* pristine (100) facet of Cu, ordered monolayer of the alcohol C10H5F17O (R-OH → RO* + ½ H2, R = 1H,1H,2H,2H-perfluorodecyl): BEEF-vdW on rev-vdW-DF2 geometries (remark: this kind of calculation missed its lab check) surface coverage that minimizes the energy per molecule (out of 2.25, 2.63 and 3.16) 3.16 molecules/nm²